Simulation summary

crystal & symmetry & functional & result \\
\hline
Mn2Zn6Ge & C2/m & r2SCAN meta-GGA & elastic constant (C46) 0.6 GPa \\
Y6NiSi2S14 & P3 & r2SCAN meta-GGA & elastic constant (C15) -0.8 GPa \\
Na₆GaP₃ & P1̄ & r2SCAN meta-GGA & elastic constant (C11) 57.6 GPa; elastic constant (C12) 19.0 GPa; elastic constant (C13) 10.6 GPa; elastic constant (C22) 65.5 GPa; elastic constant (C23) 11.9 GPa; elastic constant (C33) 52.2 GPa \\
Rh₄SiSb₃ & Pm & r2SCAN meta-GGA & elastic constant (C44) 79.5 GPa; elastic constant (C55) 82.5 GPa; elastic constant (C66) 89.6 GPa; elastic constant (C15) 12.4 GPa; elastic constant (C25) 2.0 GPa; elastic constant (C35) -0.8 GPa \\
C₂H₃AgN₆O₂ & P2₁/c & r2SCAN+rVV10 & elastic constant (C44) 4.7 GPa; elastic constant (C55) 4.7 GPa; elastic constant (C66) 27.3 GPa; elastic constant (C15) 7.8 GPa; elastic constant (C25) 1.7 GPa; elastic constant (C35) 0.2 GPa \\
K3Cu2HP4O14 & P-1 & r2SCAN meta-GGA & elastic constant (C44) 16.0 GPa; elastic constant (C55) 32.5 GPa; elastic constant (C66) 27.1 GPa; elastic constant (C14) 0.9 GPa; elastic constant (C15) -6.7 GPa; elastic constant (C16) 0.4 GPa \\
ordered Mg₀.₅Zn₀.₅Se & Pmn2₁ & r2SCAN+rVV10 & elastic constant (C44) 19.0 GPa; elastic constant (C55) 19.1 GPa; elastic constant (C66) 19.5 GPa \\
C₇H₅NO₅Pb & P2₁/c & r2SCAN+rVV10 & elastic constant (C11) 98.0 GPa; elastic constant (C12) 35.3 GPa; elastic constant (C13) 23.7 GPa; elastic constant (C22) 46.1 GPa; elastic constant (C23) 14.0 GPa; elastic constant (C33) 34.9 GPa \\